W$_7$Mo (space group Im$\bar{3}$m, No. 229), $\mathrm{W_{Mo}}^{0}$ defect, 32-atom cell | HSE06 | DOS near E$_F$ (about ±0.4 eV): 0.331 states/eV per atom
HfTiN$_2$ (space group R3m, No. 160), $\mathrm{V_{N}}^{0}$ defect (next to 3 Hf and 1 Ti), 28-atom cell | PBEsol | DOS near E$_F$ (about ±0.4 eV): 0.432 states/eV per atom